{"compound": "Ag3Sm2CsTe5", "space_group": "Cmcm", "system": "at 300 K", "method": "r2SCAN+rVV10", "κph [W/m·K]": 0.76, "lattice thermal conductivity κl in the absence of isotopic disorder [W/m·K]": 0.76, "κL at 100 nm grain size [W/m·K]": 0.59, "lattice contribution to the thermal diffusivity [mm²/s]": 0.58, "isochoric heat capacity per unit volume [MJ/(m³ K)]": 1.30, "mode-heat-capacity-weighted average anharmonic linewidth as a percentage of frequency": 5.4}
{"compound": "FeZnMg30O32", "space_group": "P4/mmm", "system": "at 600 K", "method": "r2SCAN+U", "lattice contribution to the thermal conductivity parallel to a [W/m·K]": 13, "LTC along the b-axis [W/m·K]": 13, "lattice thermal conductivity along the c axis [W/m·K]": 14}
{"compound": "α-triphosphorus pentanitride", "space_group": "C2/c", "system": "at 300 K", "method": "DFT (r2SCAN)", "κph [W/m·K]": 9.9, "lattice thermal conductivity κl in the absence of isotopic disorder [W/m·K]": 9.9, "κL at 100 nm grain size [W/m·K]": 7.6, "lattice contribution to the thermal diffusivity [mm²/s]": 5.4, "isochoric heat capacity per unit volume [MJ/(m³ K)]": 1.82, "mode-heat-capacity-weighted average anharmonic linewidth as a percentage of frequency": 1.5}
{"compound": "NiCr5S8", "space_group": "P2/m", "system": "at 300 K", "method": "DFT (r2SCAN)", "remark": "metallic, and in good metals electrons carry most of the heat; the lattice part leaves out scattering by electrons, so may be too high", "lattice contribution to the thermal conductivity parallel to a [W/m·K]": 5.1, "LTC along the b-axis [W/m·K]": 6.7, "lattice thermal conductivity along the c axis [W/m·K]": 3.7}
{"compound": "MgAl2Se2S2", "space_group": "R-3m", "system": "at 600 K", "method": "r2SCAN+rVV10", "κph [W/m·K]": 7.2, "lattice thermal conductivity κl in the absence of isotopic disorder [W/m·K]": 7.4, "κL at 100 nm grain size [W/m·K]": 5.0, "lattice contribution to the thermal diffusivity [mm²/s]": 4.0, "isochoric heat capacity per unit volume [MJ/(m³ K)]": 1.79, "mode-heat-capacity-weighted average anharmonic linewidth as a percentage of frequency": 2.4}
{"compound": "MnPtPaO6", "space_group": "C2/c", "system": "at 300 K", "method": "DFT (r2SCAN)", "lattice contribution to the thermal conductivity parallel to a [W/m·K]": 6.8, "LTC along the b-axis [W/m·K]": 4.5, "lattice thermal conductivity along the c axis [W/m·K]": 4.5}
{"compound": "ScInO3", "space_group": "R-3", "system": "at 300 K", "method": "DFT (r2SCAN)", "κph [W/m·K]": 11, "lattice thermal conductivity κl in the absence of isotopic disorder [W/m·K]": 11, "κL at 100 nm grain size [W/m·K]": 6.0, "lattice contribution to the thermal diffusivity [mm²/s]": 4.3, "isochoric heat capacity per unit volume [MJ/(m³ K)]": 2.66, "mode-heat-capacity-weighted average anharmonic linewidth as a percentage of frequency": 1.7}
{"compound": "MoAlInO6", "space_group": "P4_2nm", "system": "at 300 K", "method": "DFT (r2SCAN)", "κph [W/m·K]": 7.7, "lattice thermal conductivity κl in the absence of isotopic disorder [W/m·K]": 7.8, "κL at 100 nm grain size [W/m·K]": 5.4, "lattice contribution to the thermal diffusivity [mm²/s]": 2.8, "isochoric heat capacity per unit volume [MJ/(m³ K)]": 2.77, "mode-heat-capacity-weighted average anharmonic linewidth as a percentage of frequency": 2.1}
{"compound": "Ca3Si2As4", "space_group": "C2/c", "system": "at 300 K", "method": "DFT (r2SCAN)", "lattice contribution to the thermal conductivity parallel to a [W/m·K]": 4.6, "LTC along the b-axis [W/m·K]": 3.8, "lattice thermal conductivity along the c axis [W/m·K]": 4.6}
{"compound": "Sr2FeSbO6", "space_group": "P21/c", "system": "at 300 K", "method": "r2SCAN+U", "κph [W/m·K]": 2.9, "lattice thermal conductivity κl in the absence of isotopic disorder [W/m·K]": 2.9, "κL at 100 nm grain size [W/m·K]": 2.6, "lattice contribution to the thermal diffusivity [mm²/s]": 1.1, "isochoric heat capacity per unit volume [MJ/(m³ K)]": 2.68, "mode-heat-capacity-weighted average anharmonic linewidth as a percentage of frequency": 3.1}
{"compound": "dolomite-type BaTi(BO3)2", "space_group": "R-3", "system": "at 300 K", "method": "DFT (r2SCAN)", "κph [W/m·K]": 2.6, "lattice thermal conductivity κl in the absence of isotopic disorder [W/m·K]": 2.7, "κL at 100 nm grain size [W/m·K]": 2.4, "lattice contribution to the thermal diffusivity [mm²/s]": 1.2, "isochoric heat capacity per unit volume [MJ/(m³ K)]": 2.23, "mode-heat-capacity-weighted average anharmonic linewidth as a percentage of frequency": 5.1}
{"compound": "CrAlGeO6", "space_group": "P4_2nm", "system": "at 300 K", "method": "r2SCAN+U", "κph [W/m·K]": 16, "lattice thermal conductivity κl in the absence of isotopic disorder [W/m·K]": 16, "κL at 100 nm grain size [W/m·K]": 9.2, "lattice contribution to the thermal diffusivity [mm²/s]": 5.0, "isochoric heat capacity per unit volume [MJ/(m³ K)]": 3.12, "mode-heat-capacity-weighted average anharmonic linewidth as a percentage of frequency": 1.3}